[MACE-MPA-0+D3(BJ) (machine-learned potential)] LaGa2Cu3O6 [C2/m, No. 12]: compression modulus = 122 GPa
[PET-MAD-S 1.6 (machine-learned potential)] ordered Ba2Zn0.75Cd0.25 [C2/m, No. 12]: compression modulus = 15 GPa